| Crystal | Space group | System | Theory | Remark | Result |
|---|---|---|---|---|---|
| KWBr6(0 1 0) slab | Cm | - | RPBE | relaxed again to an a axis 16% longer than its try's | H adsorption energy (RPBE) 0.70 eV; S adsorption energy (RPBE) 2.07 eV; hydrogen adsorption energy minus sulfur adsorption energy calculated with the RPBE functional -1.36 eV |
| ErPt(2 1 0) slab | Pnma | - | RPBE | - | H adsorption energy (RPBE) -0.33 eV; S adsorption energy (RPBE) -1.81 eV; hydrogen adsorption energy minus sulfur adsorption energy calculated with the RPBE functional 1.48 eV |
| Zr4Co7Ge6(1 1 1) slab | Im-3m | - | RPBE | - | H adsorption energy (RPBE) -0.71 eV |
| Sc4Ni3Ru | P4/mmm | (104) surface | RPBE | - | H adsorption energy (RPBE) -0.96 eV |